Simulation summary

Crystal; Symmetry; Case; Method; Remark; Lowest resonant phonon-scattering frequency (sharp or broad, from the scattering phase shifts) [THz]
C; Fd-3m; interstitial Na, charge +1; HSE06 (partly with r2SCAN force constants) + T-matrix; "not checked against measurements; from a small supercell, whose images affect the defect strongly"; 12
4H-silicon carbide; P63mc, hexagonal; Al interstitial defect (Al_i), 4H, q = +1; r2SCAN + T-matrix; "not checked against measurements; the defect's scattering is probably a little low; a charged defect's resonance can depend on the cell's size"; 6.1